Simulation summary

| Compound | Space group | System | Method | Ga's donor level below the conduction-band bottom, by HSE06 [eV] | Defect's deepest level by HSE06, from the nearer band edge [eV] |
|---|---|---|---|---|---|
| Zn3WN4 | #186 | gallium-on-zinc substitution | the study of a defect in HSE06 (on r²SCAN's structures) | 0.46 | 0.46 |